Simulation summary

DFT (LDA) gives W2CSi in No. 166 a formation energy from the elements of 0.03 eV per atom.
DFT-PBE predicts that SnSi4C5 in I-4m2 (+1.5% biaxial strain in the (001) plane) (remark: without LO-TO splitting) has a top zone-centre optical mode of 838 cm⁻¹.
optB88-vdW predicts that a sheet of TiSnS4 (constrained to the ZrSnS4 lattice) has an EA of 6.58 eV.
DFT-r2SCAN predicts that beta-mercury(II) sulfide in No. 216 has a longitudinal wave velocity of the polycrystalline aggregate of 3.226 km s⁻¹, a transverse sound velocity vt of the polycrystalline aggregate of 1.378 km s⁻¹ and a θD^el of 155.9 K. Experimentally, HgS (cinnabar, P3121) has a longitudinal speed of sound of 2.4 km/s and a transverse speed of sound of 1.27 km/s. Experimentally, HgS (phase not stated) has a Debye temperature of 152 K (calorimetric, extrapolated to 0 K).
DFT-PBEsol predicts that tetragonal lead(II) titanate in No. 99 ((001) in-plane biaxial strain of +0.8%) has a softest optical mode frequency at q = 0 (negative if unstable) of 77.51 cm⁻¹, an average electronic part of the relative permittivity of 7.352 and an orientationally averaged refractive index in the long-wavelength limit of 2.712. In the lab, unstrained PbTiO3 (P4mm) shows an electronic permittivity of 7 (300 K). In the lab, unstrained PbTiO3 (tetragonal, P4mm) shows a refractive index of 2.75 (at 589 nm).
DFT-r2SCAN gives Ba2LaNbO6 in C2/m (+1.5% biaxial strain in the (010) plane) a conduction-band effective mass of 0.82 m_e.
DFT-PBE gives ordered W0.5Mo0.5N in No. 164 ((0001)-plane biaxial strain: -1.5%, cell clamped out of plane) a theoretical band gap of 0.00 eV.
DFT-r2SCAN gives LaTiAl2O6 in No. 121 (pressurized to 1.5 GPa) a conduction-band effective mass of 1.34 m_e.
PW91+U gives a sheet of nickelous chloride (NiCl2) (remark: without LO-TO splitting) a top zone-centre optical mode of 289 cm⁻¹.
DFT (LDA) predicts that VMoSe3S in No. 156 has a density of states at the Fermi energy of 0.505 states/eV per atom, an electron spin polarization in an energy window around EF of -13.67 % and a maximum local spin moment of 0.391 μ_B.
GFN1-xTB (tight binding) gives alpha-trisilicon tetranitride ((0001) in-plane biaxial strain of -0.5%) a conduction-band effective mass of 0.87 m_e. Experimentally, Si3N4 (amorphous) has an electron mass of 0.5 m_e (film, approximate value).
SevenNet-0 (machine-learned potential) predicts that Ta5P6 in No. 193 has a formation energy from the elements of -0.82 eV per atom.
DFT-PBE gives iron palladium (FePd) in No. 166 a density of states within about 0.2 eV of the Fermi energy of 0.910 states/eV per atom, a Fermi-surface average of vF of 3.729 10⁵ m/s, an electron spin polarization in an energy window around EF of -69.11 % and a maximum local spin moment of 2.918 μ_B. Experimentally, FePd (P4/mmm) has an ordered moment of 2.9 μB (for Fe, neutron diffraction).
DFT-PBEsol gives ordered NiGe0.25Si0.75 in No. 6 ((001) in-plane biaxial strain of +3%) a density of states within about 0.2 eV of the Fermi energy of 0.278 states/eV per atom.
PET-OMAD-S (machine-learned potential) gives GaInN2 in P4/nmm a formation energy from the elements of 0.05 eV per atom.
DFT-HSE06 predicts that Ba3SrZr2Pb2O12 in I4mm has a theoretical band gap of 1.70 eV.